ordered Si$_{0.5}$Ge$_{0.5}$ (space group Cm), uniaxial strain ε = -3% along [100] / GFN1-xTB (tight binding) / computed bandgap 0.20 eV [measured: Si0.5Ge0.5 (alloy, amorphous): optical gap 1.45 eV (film, hydrogenated a-Si,Ge:H, about 50 at.% Ge, glow discharge, Tauc plot)]
antifluorite K$_{2}$Te, P = 4 GPa / GW (G0W0 from LDA) / computed bandgap 4.02 eV
In$_{2}$VPO$_{8}$ (space group Amm2) / rev-vdW-DF2 / computed bandgap 2.53 eV
cubic perovskite BiAlO$_{3}$ / GW (G0W0 from PBE) / computed bandgap 2.16 eV
Li2O (space group Fm-3m), +0.8% biaxial strain in the (111) plane / GW (G0W0 from PBE) / computed bandgap 7.23 eV [measured: unstrained Li2O (Fm-3m): band gap 8.0 eV (single crystal)]
beta-Si$_{3}$N$_{4}$, (0001) biaxial strain, ε = -1.5% / HSE06@PBE / computed bandgap 5.44 eV [measured: unstrained Si3N4 (amorphous): band gap 5.0 eV (approximate value)]
Hf3PtS8 (space group R-3m) / HSE / computed bandgap 1.29 eV
InAl$_{2}$As$_{2}$Sb (space group Imm2), uniaxial strain ε = +1.6% along [010] / LAK / computed bandgap 1.11 eV